DFT results

Within r²SCAN, Mo substitution for Ni at the (110) TB in MnP-type NiSi (substitutional at the most compressed Ni site, one solute per 0.68 nm²) (remark: not checked against measurements) is found to have a bulk-to-segregation-site energy difference for the solute, substitutional in bulk NiSi as reference (negative = exothermic segregation) of -0.09 eV.